Computed values

DFT-r2SCAN predicts that Hg2Ca(0001) surface (#191) (outermost layer a half layer of Hg, subsurface Ca) has an E_vac − EF of 3.7 eV.
DFT-r2SCAN gives the (211) surface of Ta6SnSb (Pm-3) (ending in 2 Ta over Ta2SnSb) an E_vac − EF of 3.9 eV.
r2SCAN+rVV10 gives the (100) surface of AgCr2Te4 (Fd-3m) (ending in 2 Te over 2 Cr) an E_vac − EF of 5.4 eV.
DFT-r2SCAN gives InBiO2(10-10) surface (#194) (outermost layer BiO2, subsurface 2 In) an E_vac − EF of 3.8 eV.
DFT-r2SCAN gives In2NiCa(001) surface (#63) (outermost layer In, subsurface CaNi) an E_vac − EF of 4.2 eV.
DFT-r2SCAN gives CuAg4F5(110) surface (#87) (outermost layer a half layer of F, subsurface Ag) an E_vac − EF of 6.2 eV.
DFT-r2SCAN predicts that Rh2BaGe2(101) surface (#139) (outermost layer a half layer of Ba, subsurface Rh) has an E_vac − EF of 2.6 eV.
DFT-r2SCAN predicts that Cu3Mn(100) surface (#221) (outermost layer 2 Cu, subsurface MnCu) has an E_vac − EF of 4.4 eV.